With one-shot HSE06 on r²SCAN+rVV10 orbitals and geometries, we obtain for a free-standing (001) slab of nonpolar orthorhombic (Pbcn) ZrO2 with 6 cation layers (orientation given for a 5.0 × 5.6 × 5.2 Å bulk cell, each surface carrying 1 adsorbed H2O per 28 Å²) (remark: not checked against measurements) a polymorph energy of the bulk from which the slab was cut, measured from the monoclinic (P21/c) bulk of 108.6 meV per cation.